substitutional N on the O site plus added H near the a-SiO2/a-InGaZnO4 heterointerface (interface model 2) (in the amorphous SiO2, 1.8 Å away from interface 1) was studied in r²SCAN (remark: one site in one model; one charge is only metastable; the passivant doesn't stay bonded at the defect; the same calculation in HSE06 missed its lab check), where its transition level above valence band of amorphous InGaZnO4 (+3/+2) equals -0.22 eV, its transition level above valence band of amorphous InGaZnO4 (+2/0) equals -0.13 eV and its transition level above valence band of amorphous InGaZnO4 (+1/0) equals -0.32 eV.